First-principles data

| formula | symmetry | system | functional | result |
|---|---|---|---|---|
| hydroxyl-terminated α-Al2O3(0001) at a bridging OH coverage of 15.3 nm⁻² | - | N atom (in a molecule with no bond to the surface; bonded to N and C) of intact adsorbed benzotriazole, surface coverage 0.73 nm⁻² | r²SCAN+rVV10 | bond distance R(N–N) 1.29 Å; bonded N–C distance 1.37 Å; Δz above the uppermost heavy atom of the adsorbate-free surface 2.9 Å |
| wurtzite GaN | P63mc | Mn on Ga's site next to interstitial N, charge -1, Cs symmetry | PBEsol at r²SCAN's lattice | N–N bond length at the defect 1.422 Å |